Calculated properties

## reaction Ru(EtCp)* + O* → Ru(cyclo[C(CHCH3)CHCHCHCH])* + OH* on Ru(10-11)
harmonic transition-state theory on RPBE//rev-vdW-DF2 results
remark: the barrier may be too low, as DFT didn't follow the whole path
200 °C forward rate constant per site at unit coverages, log10(k/s⁻¹): -0.9
300 °C forward rate constant per site at unit coverages, log10(k/s⁻¹): 1.5
400 °C forward rate constant per site at unit coverages, log10(k/s⁻¹): 3.3
log10 kb (s⁻¹ per site, unit coverages) at 300 °C: 8.0